Q: What does r2SCAN give for a-Ni₆₆Si₈B₁₅P₁₁ (at.%) (remark: a learned potential made the glass; not converged)?
A: The thermopower at 300 K is 2.8 μV/K.

Task: estimate the r2SCAN result for a-Ni₆₅Ti₃₅ (at.%) (remark: a learned potential made the glass; some cells are partly ordered; not converged).
Answer: thermopower at 300 K 4.1 μV/K

Q: What does r2SCAN give for non-crystalline Ni₅₀B₄₀Mo₁₀ (remark: a learned potential made the glass; not converged)?
A: The thermopower at 300 K is -1.9 μV/K.

Q: What does r2SCAN give for amorphous W70B18Nb12 (remark: a learned potential made the glass; not converged)?
A: The thermopower at 300 K is -1.4 μV/K.

Q: What does r2SCAN give for a-W₅₁Y₂₀Zr₁₇Al₁₂ (at.%) (remark: a learned potential made the glass; not converged)?
A: The thermopower at 300 K is 2.2 μV/K.

Q: What does r2SCAN give for a-Mo₄₉Al₂₂Si₂₉ (at.%) (remark: a learned potential made the glass; not converged)?
A: The thermopower at 300 K is 0.1 μV/K.

Task: estimate the r2SCAN result for amorphous W45B32Ta23 (remark: a learned potential made the glass; not converged).
Answer: thermopower at 300 K -4.5 μV/K

Task: estimate the r2SCAN result for amorphous Zr54Cu46 (remark: a learned potential made the glass; not converged).
Answer: thermopower at 300 K 1.7 μV/K

Q: What does r2SCAN give for amorphous Ni51N28Si21 (remark: a learned potential made the glass; the alloy has partly unmixed; not converged)?
A: The thermopower at 300 K is 2.0 μV/K.

Q: What does r2SCAN give for non-crystalline W₅₀B₄₀Ta₁₀ (remark: a learned potential made the glass; not converged)?
A: The thermopower at 300 K is -2.6 μV/K.

Task: estimate the r2SCAN result for a-Cu₅₁La₄₉ (at.%) (remark: a learned potential made the glass; not converged).
Answer: thermopower at 300 K 1.1 μV/K

Task: estimate the r2SCAN result for a-W₆₀Zr₂₆Ta₁₄ (at.%) (remark: a learned potential made the glass; not converged).
Answer: thermopower at 300 K 1.8 μV/K

Task: estimate the r2SCAN result for a-Ta₃₉Ti₂₉Nb₈B₂₄ (at.%) (remark: a learned potential made the glass; not converged).
Answer: thermopower at 300 K 1.2 μV/K

Task: estimate the r2SCAN result for amorphous Ta40Ti36Si24 (remark: a learned potential made the glass; not converged).
Answer: thermopower at 300 K -0.9 μV/K

Q: What does r2SCAN give for amorphous Ti62N26Zn12 (remark: a learned potential made the glass; some cells are partly ordered; not converged)?
A: The thermopower at 300 K is -1.3 μV/K.

Task: estimate the r2SCAN result for a-Pd₈₁Cu₅Si₁₄ (at.%) (remark: a learned potential made the glass; not converged).
Answer: thermopower at 300 K 0.7 μV/K

Q: What does r2SCAN give for a-Zr₃₂Cu₃₁Ta₁₉P₁₈ (at.%) (remark: a learned potential made the glass; not converged)?
A: The thermopower at 300 K is 0.9 μV/K.

Task: estimate the r2SCAN result for amorphous Ni50B30W20 (remark: a learned potential made the glass; not converged).
Answer: thermopower at 300 K 2.3 μV/K

Task: estimate the r2SCAN result for a-Zr₅₃Cu₂₀Ni₁₆Ta₁₁ (at.%) (remark: a learned potential made the glass; not converged).
Answer: thermopower at 300 K 3.4 μV/K

Task: estimate the r2SCAN result for a-Zr₆₃Ti₂₇Al₁₀ (at.%) (remark: a learned potential made the glass; not converged).
Answer: thermopower at 300 K 2.1 μV/K

Task: estimate the r2SCAN result for a-Mo₇₀Ge₃₀ (remark: a learned potential made the glass; some cells are partly ordered; not converged).
Answer: thermopower at 300 K -4.5 μV/K